baddeleyite-type HfO2, complex of H at an interstitial site and H at an interstitial site, total spin moment of 1 μB in the -1 charge state and 0 μB in the -2 charge state, with a metastable structure in the -1 charge state; HISS (remark: one charge is never the lowest (negative U); it has rearranged away from the named sites; the pair isn't bound at some charges; such values missed their lab check); photoluminescence linewidth at 0 K for recombination of a conduction-band electron with the defect in charge state -1: 0.61 eV
4H-SiC, C vacancy, C(k) site, total magnetization 0 μ_B (q = +2) and 1 μ_B (q = +1); r2SCAN (remark: such values missed their lab check); photoluminescence linewidth at 0 K for recombination of a conduction-band electron with the defect in charge state +2: 0.36 eV; emission bandwidth at 0 K for hole capture by a center of charge +1: 0.41 eV
wurtzite GaN (P63mc), complex of a substitutional Mn impurity at the Ga site and a Ga vacancy, total magnetization (μB): 5 for q = 0, 4 for q = -1; HISS (remark: the spin is unsure; such values missed their lab check); photoluminescence linewidth at 0 K for recombination of a conduction-band electron with the defect in charge state 0: 0.44 eV; emission bandwidth at 0 K for hole capture by a center of charge -1: 0.42 eV
β-Si3N4, H at an interstitial site, total spin moment of 1 μB in the 0 charge state and 0 μB in the -1 charge state, with a metastable structure in the 0 charge state; DD-r2SCAN (remark: one charge is never the lowest (negative U); such values missed their lab check); photoluminescence linewidth at 0 K for recombination of a conduction-band electron with the defect in charge state 0: 0.87 eV; emission bandwidth at 0 K for hole capture by a center of charge -1: 0.71 eV
diamond cubic Si (Fd-3m), Al on Si's site next to Au on Si's site, net spin 2 μB at charge 0 and 1 μB at charge -1; HISS (remark: the spin is unsure; such values missed their lab check); photoluminescence linewidth at 0 K for recombination of a conduction-band electron with the defect in charge state 0: 0.12 eV; emission bandwidth at 0 K for hole capture by a center of charge -1: 0.12 eV
α-quartz SiO2 (P3221), complex of a substitutional S impurity at the O site and an O vacancy, total magnetization (μB): 0 for q = 0, 1 for q = -1; DD-r2SCAN (remark: the same atoms are lower as another defect; such values missed their lab check); emission bandwidth at 0 K for hole capture by a center of charge -1: 0.65 eV